Computed values

rhombohedral InBNSb (No. 160); GGA-PBEsol; density of electronic states g(E) within roughly 0.2 eV on either side of the Fermi level 0.137 states/eV per atom; G_H 48.49 GPa; polycrystalline Young's modulus (Hill) 124.5 GPa; C11 180.6 GPa; C12 61.92 GPa; C13 40.84 GPa
MoPt2 (Immm); DFT-LDA; density of electronic states g(E) within roughly 0.2 eV on either side of the Fermi level 0.582 states/eV per atom; mean Fermi velocity ⟨v_F⟩ 5.574 10⁵ m/s
B2 CoAl; BLYP; density of electronic states g(E) within roughly 0.2 eV on either side of the Fermi level 0.481 states/eV per atom; mean Fermi velocity ⟨v_F⟩ 2.993 10⁵ m/s; directionally averaged bare plasma frequency 3.964 eV; ρ × λ (directional average) 17.07 10⁻¹⁶ Ω m²
L12 YPt3; GGA-PBE; density of electronic states g(E) within roughly 0.2 eV on either side of the Fermi level 0.726 states/eV per atom; mean Fermi velocity ⟨v_F⟩ 3.921 10⁵ m/s
tetragonal Os2Al3 (No. 139); DFT-LDA; density of electronic states g(E) within roughly 0.2 eV on either side of the Fermi level 0.380 states/eV per atom
L12 ScPd3 (Pm-3m); GGA-PBEsol; density of electronic states g(E) within roughly 0.2 eV on either side of the Fermi level 0.665 states/eV per atom; mean Fermi velocity ⟨v_F⟩ 3.681 10⁵ m/s; G_H 71.22 GPa; polycrystalline Young's modulus (Hill) 187.3 GPa; C11 228.8 GPa; C12 138.6 GPa
tetragonal HfRhCoAl (No. 99), constrained to the TiRhCoAl lattice; GGA-PBEsol; density of electronic states g(E) within roughly 0.2 eV on either side of the Fermi level 0.527 states/eV per atom; mean Fermi velocity ⟨v_F⟩ 3.516 10⁵ m/s; directionally averaged bare plasma frequency 3.939 eV; basal-plane Drude plasma energy ħω_p 4.186 eV; ρ × λ (directional average) 13.04 10⁻¹⁶ Ω m²; ρλ perpendicular to the c-axis 11.87 10⁻¹⁶ Ω m²
B2 MgY, uniaxially strained by +1.6% along [110]; AM05; density of electronic states g(E) within roughly 0.2 eV on either side of the Fermi level 1.242 states/eV per atom; mean Fermi velocity ⟨v_F⟩ 2.902 10⁵ m/s; directionally averaged bare plasma frequency 3.835 eV; ρ × λ (directional average) 11.30 10⁻¹⁶ Ω m²; strain energy per atom 1.174 meV/atom; axial stress under uniaxial loading (tensile positive) 0.936 GPa